Calculated properties

Task: estimate the G0W0@ωB97X-D3(BJ)//ωB97X-D3(BJ) result for gaseous FeF2(CO)2 (name: dicarbonyldifluoroiron) (remark: not checked against measurements).
Answer: binding energy of occupied level 7 (counted from the highest, with levels of like energy grouped) 13.2 eV, binding energy of occupied level 8 (counted from the highest, with levels of like energy grouped) 13.6 eV, binding energy of occupied level 9 (counted from the highest, with levels of like energy grouped) 13.7 eV, binding energy of occupied level 10 (counted from the highest, with levels of like energy grouped) 14.4 eV, binding energy of occupied level 11 (counted from the highest, with levels of like energy grouped) 14.8 eV and binding energy of occupied level 12 (counted from the highest, with levels of like energy grouped) 15.8 eV

Q: What does G0W0@ωB97X-D3(BJ)//ωB97X-D3(BJ) give for gaseous Si(SH)2 (name: bis(sulfanyl)silicon)?
A: The binding energy of occupied level 7 (counted from the highest, with levels of like energy grouped) is 16.4 eV.

Task: estimate the G0W0@ωB97X-D3(BJ)//ωB97X-D3(BJ) result for gaseous AuMe(PF3) (name: methyl(trifluorophosphine)gold) (remark: not checked against measurements).
Answer: binding energy of occupied level 7 (counted from the highest, with levels of like energy grouped) 17.1 eV, binding energy of occupied level 8 (counted from the highest, with levels of like energy grouped) 18.2 eV, binding energy of occupied level 9 (counted from the highest, with levels of like energy grouped) 19.6 eV, binding energy of occupied level 10 (counted from the highest, with levels of like energy grouped) 20.3 eV, binding energy of occupied level 11 (counted from the highest, with levels of like energy grouped) 21.4 eV and binding energy of occupied level 12 (counted from the highest, with levels of like energy grouped) 23.4 eV

Q: What does G0W0@ωB97X-D3(BJ)//ωB97X-D3(BJ) give for gaseous Pd(acac) (name: (acetylacetonato)palladium) (remark: not checked against measurements)?
A: The binding energy of occupied level 7 (counted from the highest, with levels of like energy grouped) is 9.8 eV, the binding energy of occupied level 8 (counted from the highest, with levels of like energy grouped) is 9.8 eV, the binding energy of occupied level 9 (counted from the highest, with levels of like energy grouped) is 10.1 eV, the binding energy of occupied level 10 (counted from the highest, with levels of like energy grouped) is 10.9 eV, the binding energy of occupied level 11 (counted from the highest, with levels of like energy grouped) is 11.3 eV and the binding energy of occupied level 12 (counted from the highest, with levels of like energy grouped) is 11.4 eV.

Task: estimate the G0W0@ωB97X-D3(BJ)//ωB97X-D3(BJ) result for gaseous AlMeCl (name: chloro(methyl)aluminium) (remark: not checked against measurements).
Answer: binding energy of occupied level 7 (counted from the highest, with levels of like energy grouped) 14.5 eV, binding energy of occupied level 8 (counted from the highest, with levels of like energy grouped) 22.4 eV and binding energy of occupied level 9 (counted from the highest, with levels of like energy grouped) 24.6 eV

Q: What does G0W0@ωB97X-D3(BJ)//ωB97X-D3(BJ) give for gaseous BCl2(NMe2) (name: dichloro(dimethylamino)borane)?
A: The binding energy of occupied level 7 (counted from the highest, with levels of like energy grouped) is 14.0 eV, the binding energy of occupied level 8 (counted from the highest, with levels of like energy grouped) is 14.0 eV, the binding energy of occupied level 9 (counted from the highest, with levels of like energy grouped) is 14.6 eV, the binding energy of occupied level 10 (counted from the highest, with levels of like energy grouped) is 16.0 eV, the binding energy of occupied level 11 (counted from the highest, with levels of like energy grouped) is 16.3 eV and the binding energy of occupied level 12 (counted from the highest, with levels of like energy grouped) is 16.4 eV.

Q: What does G0W0@ωB97X-D3(BJ)//ωB97X-D3(BJ) give for gaseous SiF3(NCO) (name: trifluoro(isocyanato)silane)?
A: The binding energy of occupied level 7 (counted from the highest, with levels of like energy grouped) is 18.9 eV and the binding energy of occupied level 8 (counted from the highest, with levels of like energy grouped) is 19.8 eV.

Q: What does G0W0@ωB97X-D3(BJ)//ωB97X-D3(BJ) give for gaseous SiH2(NsBu2) (name: (di-sec-butylamido)dihydridosilicon) (remark: not checked against measurements)?
A: The binding energy of occupied level 7 (counted from the highest, with levels of like energy grouped) is 11.9 eV, the binding energy of occupied level 8 (counted from the highest, with levels of like energy grouped) is 12.1 eV, the binding energy of occupied level 9 (counted from the highest, with levels of like energy grouped) is 12.3 eV, the binding energy of occupied level 10 (counted from the highest, with levels of like energy grouped) is 12.3 eV, the binding energy of occupied level 11 (counted from the highest, with levels of like energy grouped) is 12.6 eV and the binding energy of occupied level 12 (counted from the highest, with levels of like energy grouped) is 12.9 eV.

Task: estimate the G0W0@ωB97X-D3(BJ)//ωB97X-D3(BJ) result for gaseous Pt(PF3)4 (name: tetrakis(trifluorophosphine)platinum) (remark: not checked against measurements).
Answer: binding energy of occupied level 7 (counted from the highest, with levels of like energy grouped) 17.7 eV, binding energy of occupied level 8 (counted from the highest, with levels of like energy grouped) 18.8 eV, binding energy of occupied level 9 (counted from the highest, with levels of like energy grouped) 19.4 eV, binding energy of occupied level 10 (counted from the highest, with levels of like energy grouped) 19.7 eV, binding energy of occupied level 11 (counted from the highest, with levels of like energy grouped) 22.8 eV and binding energy of occupied level 12 (counted from the highest, with levels of like energy grouped) 22.9 eV

Task: estimate the G0W0@ωB97X-D3(BJ)//ωB97X-D3(BJ) result for gaseous NO3 (name: the neutral radical of the nitrato ligand) (remark: not checked against measurements).
Answer: binding energy of occupied level 7 (counted from the highest, with levels of like energy grouped) 20.1 eV, binding energy of occupied level 8 (counted from the highest, with levels of like energy grouped) 20.6 eV, binding energy of occupied level 9 (counted from the highest, with levels of like energy grouped) 21.8 eV, binding energy of occupied level 10 (counted from the highest, with levels of like energy grouped) 22.4 eV, binding energy of occupied level 11 (counted from the highest, with levels of like energy grouped) 33.0 eV and binding energy of occupied level 12 (counted from the highest, with levels of like energy grouped) 33.9 eV

Q: What does G0W0@ωB97X-D3(BJ)//ωB97X-D3(BJ) give for gaseous AgCl(PMe3) (name: chloro(trimethylphosphine)silver) (remark: not checked against measurements)?
A: The binding energy of occupied level 7 (counted from the highest, with levels of like energy grouped) is 13.3 eV, the binding energy of occupied level 8 (counted from the highest, with levels of like energy grouped) is 14.8 eV, the binding energy of occupied level 9 (counted from the highest, with levels of like energy grouped) is 15.3 eV, the binding energy of occupied level 10 (counted from the highest, with levels of like energy grouped) is 16.0 eV, the binding energy of occupied level 11 (counted from the highest, with levels of like energy grouped) is 16.4 eV and the binding energy of occupied level 12 (counted from the highest, with levels of like energy grouped) is 19.0 eV.

Task: estimate the G0W0@ωB97X-D3(BJ)//ωB97X-D3(BJ) result for gaseous MoOBr2 (name: dibromooxomolybdenum) (remark: not checked against measurements).
Answer: binding energy of occupied level 7 (counted from the highest, with levels of like energy grouped) 12.3 eV, binding energy of occupied level 8 (counted from the highest, with levels of like energy grouped) 12.8 eV, binding energy of occupied level 9 (counted from the highest, with levels of like energy grouped) 13.2 eV, binding energy of occupied level 10 (counted from the highest, with levels of like energy grouped) 14.5 eV, binding energy of occupied level 11 (counted from the highest, with levels of like energy grouped) 14.7 eV and binding energy of occupied level 12 (counted from the highest, with levels of like energy grouped) 14.8 eV

Q: What does G0W0@ωB97X-D3(BJ)//ωB97X-D3(BJ) give for gaseous SiF2(OMe) (name: difluoro(methoxo)silicon) (remark: not checked against measurements)?
A: The binding energy of occupied level 7 (counted from the highest, with levels of like energy grouped) is 16.0 eV, the binding energy of occupied level 8 (counted from the highest, with levels of like energy grouped) is 16.5 eV, the binding energy of occupied level 9 (counted from the highest, with levels of like energy grouped) is 16.5 eV, the binding energy of occupied level 10 (counted from the highest, with levels of like energy grouped) is 16.7 eV, the binding energy of occupied level 11 (counted from the highest, with levels of like energy grouped) is 17.0 eV and the binding energy of occupied level 12 (counted from the highest, with levels of like energy grouped) is 17.7 eV.

Task: estimate the G0W0@ωB97X-D3(BJ)//ωB97X-D3(BJ) result for gaseous GeH2F (name: fluorogermyl radical) (remark: not checked against measurements).
Answer: binding energy of occupied level 7 (counted from the highest, with levels of like energy grouped) 15.3 eV, binding energy of occupied level 8 (counted from the highest, with levels of like energy grouped) 18.6 eV, binding energy of occupied level 9 (counted from the highest, with levels of like energy grouped) 19.2 eV and binding energy of occupied level 10 (counted from the highest, with levels of like energy grouped) 35.8 eV

Q: What does G0W0@ωB97X-D3(BJ)//ωB97X-D3(BJ) give for gaseous NiPr2 (name: diisopropylaminyl radical) (remark: not checked against measurements)?
A: The binding energy of occupied level 7 (counted from the highest, with levels of like energy grouped) is 12.9 eV, the binding energy of occupied level 8 (counted from the highest, with levels of like energy grouped) is 13.8 eV, the binding energy of occupied level 9 (counted from the highest, with levels of like energy grouped) is 14.2 eV, the binding energy of occupied level 10 (counted from the highest, with levels of like energy grouped) is 14.5 eV, the binding energy of occupied level 11 (counted from the highest, with levels of like energy grouped) is 14.9 eV and the binding energy of occupied level 12 (counted from the highest, with levels of like energy grouped) is 15.3 eV.

Q: What does G0W0@ωB97X-D3(BJ)//ωB97X-D3(BJ) give for gaseous TaF2Cl3 (name: trichlorodifluorotantalum) (remark: not checked against measurements)?
A: The binding energy of occupied level 7 (counted from the highest, with levels of like energy grouped) is 15.4 eV, the binding energy of occupied level 8 (counted from the highest, with levels of like energy grouped) is 16.3 eV, the binding energy of occupied level 9 (counted from the highest, with levels of like energy grouped) is 17.6 eV, the binding energy of occupied level 10 (counted from the highest, with levels of like energy grouped) is 25.5 eV, the binding energy of occupied level 11 (counted from the highest, with levels of like energy grouped) is 35.8 eV and the binding energy of occupied level 12 (counted from the highest, with levels of like energy grouped) is 36.8 eV.

Q: What does G0W0@ωB97X-D3(BJ)//ωB97X-D3(BJ) give for gaseous GaH(OH) (name: hydrido(hydroxo)gallium) (remark: not checked against measurements)?
A: The binding energy of occupied level 7 (counted from the highest, with levels of like energy grouped) is 16.8 eV, the binding energy of occupied level 8 (counted from the highest, with levels of like energy grouped) is 26.6 eV and the binding energy of occupied level 9 (counted from the highest, with levels of like energy grouped) is 30.4 eV.

Q: What does G0W0@ωB97X-D3(BJ)//ωB97X-D3(BJ) give for gaseous VF3 (name: vanadium trifluoride) (remark: not checked against measurements)?
A: The binding energy of occupied level 7 (counted from the highest, with levels of like energy grouped) is 16.6 eV, the binding energy of occupied level 8 (counted from the highest, with levels of like energy grouped) is 17.0 eV, the binding energy of occupied level 9 (counted from the highest, with levels of like energy grouped) is 36.5 eV and the binding energy of occupied level 10 (counted from the highest, with levels of like energy grouped) is 36.9 eV.